Crystal; Case; Method; Remark; Activation barrier from the adsorbed reactant [eV]
reaction Al(hfac)(CH3)* → Al(hfac)* + CH3* on Rh(100); hfac: hexafluoroacetylacetonate; rev-vdW-DF2; this method missed its lab check; 0.69